Computed values

Compound	Symmetry	Case	Method	ΔE_RPA for decomposition releasing Te(s) [eV per Te atom]
defect chalcopyrite cadmium gallium telluride	I-4	reaction: release_Te	the RPA on a reaction (on r2SCAN's orbitals)	0.50